First-principles data

| compound | space group | case | theory | remark | result |
|---|---|---|---|---|---|
| TaRu5Al4 | P4/mmm | - | MS0 | - | energy of formation -0.76 eV per atom |
| BaSrSbF | P4/nmm | - | LDA | doubtful: it includes the strain energy of another functional's geometry | energy of formation -2.08 eV per atom |
| TiNi2In | Fm-3m | - | PET-OMat-S (machine-learned potential) | - | volume 14.3 Å³ per atom |
| Ba2PtAgN | P4/mmm | - | PBEsol | - | elastic constant C33 261.5 GPa; elastic constant C44 21.68 GPa; Drude plasma energy (mean over directions) 3.861 eV; Drude plasma energy (in the basal plane) 3.315 eV; Drude plasma energy (along c) 4.769 eV; resistivity times mean free path, ρλ (mean over directions) 21.34 10⁻¹⁶ Ω m² |
| TiAlMoNi | Cmm2, #35 | - | MACE-MPA-0 (machine-learned potential) | doubtful: the cell is unstable against strain in DFT | shear modulus (Hill average) 38.84 GPa; Young's modulus (Hill average) 107.7 GPa; Poisson's ratio (Hill average) 0.387; longitudinal speed of sound in a polycrystal 5.564 km/s; transverse speed of sound in a polycrystal 2.391 km/s; elastic Debye temperature 333.6 K |
| ordered PbS0.25Te0.75 | R3m, #160 | - | r2SCAN | - | theoretical band gap 0.81 eV |
| YSeF | P63mc, #186 | - | r2SCAN | - | lowest optical phonon at the zone centre (negative if imaginary) 46.64 cm⁻¹; mean electronic relative permittivity 4.695; long-wavelength refractive index (mean over directions) 2.167; birefringence (extraordinary less ordinary index) 0.080 |
| TaNi6Sn | P4/mmm, #123 | biaxial ε_∥ = +2%, (110) plane | HISS | - | lowest optical phonon at the zone centre (negative if imaginary) 109.5 cm⁻¹ |